{"compound": "Al₂B₃P₄As", "space_group": "R3m", "system": "(112̄0) facet, 5.2 Å thick film", "method": "HISS", "remark": "doubtful: the cells may differ in a second way, such as a distortion that only some of them made, so their differences needn't come from the stated change", "calculated lowest direct bandgap [eV]": 0.546}
{"compound": "URhAl", "space_group": "P6̄2m", "observed": "ordered moment 0.94 μB (ZrNiAl type, for U, polarized neutron diffraction)", "method": "DFT-HSE06", "mean density of states in a window of roughly ±0.4 eV centred on EF [states/eV per atom]": 0.504, "spin polarization ratio near the Fermi energy [%]": 6.33, "maximum atom-resolved spin moment [μ_B]": 1.988}
{"compound": "Mg₆Pt₂Ag", "space_group": "P3̄m1", "method": "SevenNet-0 (machine-learned potential)", "formation energy from the elements [eV per atom]": -0.5}
{"compound": "ullmannite-type IrSbSe", "space_group": "P2₁3", "system": "Fe_Ir defect, 1/8 substitution", "method": "DFT-HSE06", "calculated max. energy gap near EF [eV]": 1.210, "calculated HOMO-LUMO gap [eV]": 1.210, "total spin moment ms of the cell [μ_B]": 1, "maximum atom-resolved spin moment [μ_B]": 1.855}
{"compound": "Mg₃Y₄Ir", "space_group": "P4/mmm", "method": "HSE03", "mean density of states in a window of roughly ±0.4 eV centred on EF [states/eV per atom]": 0.682}
{"compound": "NbNiSn", "space_group": "P6₃/mmc", "system": "Zn_Sn defect, 1/12 substitution", "method": "DFT-r2SCAN", "mean density of states in a window of roughly ±0.4 eV centred on EF [states/eV per atom]": 0.743}
{"compound": "YScRhPt", "space_group": "P4mm", "system": "(110) surface, 4.7 Å film", "method": "EV93", "work function φ [eV]": 2.8}
{"compound": "Sn₂AsTe", "space_group": "R3m", "system": "(112̄0) facet, 4.1 Å thick film", "method": "DFT-r2SCAN", "average distance from each atom to its closest neighbor [Å]": 2.811, "height difference between the highest and lowest nuclei in the film [Å]": 2.534, "minimum nearest-neighbour distance [Å]": 2.741}
{"compound": "MgVO₃", "space_group": "Cmcm", "system": "Cd_V defect, 1/8 substitution", "method": "DFT-r2SCAN", "substitution energy [eV]": 5.1}
{"compound": "AuSb₂S₂", "space_group": "P2₁/m", "system": "ultrathin sheet, thickness of 2 layers", "method": "r2SCAN+rVV10", "remark": "doubtful", "work function φ [eV]": 5.3}
{"compound": "ScSeS", "space_group": "C2/m", "system": "(001) facet, 15.1 Å thick film", "method": "DFT-r2SCAN", "electron affinity χ [eV]": 4.3}
{"compound": "Bi₂Sn₃As₆", "space_group": "Cm", "system": "In_Sn defect (site 1 of 3), 1/9 substitution", "method": "MS-PBEl", "mean density of states in a window of roughly ±0.4 eV centred on EF [states/eV per atom]": 0.283}
{"compound": "WIr₇", "space_group": "Fm3̄m", "system": "W_Ir⁰ defect (next to 12 Ir), 32 atoms per supercell", "method": "vdW-DF-C09", "mean density of states in a window of roughly ±0.4 eV centred on EF [states/eV per atom]": 0.765}
{"compound": "WSTe", "space_group": "Pm", "system": "ultrathin sheet, 1L", "method": "optB88-vdW", "calculated lowest direct bandgap [eV]": 1.152}
{"compound": "SrMgSe₂", "space_group": "R3̄m", "method": "HISS", "calculated lowest direct bandgap [eV]": 3.744, "directional harmonic mean hole mass ⟨1/mh*⟩⁻¹ [m₀]": 0.402}
{"compound": "potassium germanium chloride", "space_group": "P1̄", "system": "V_Cl⁰ defect (4-fold site), 30 atoms per supercell", "method": "DFT-r2SCAN", "total spin moment ms of the cell [μ_B]": 1, "maximum atom-resolved spin moment [μ_B]": 0.223}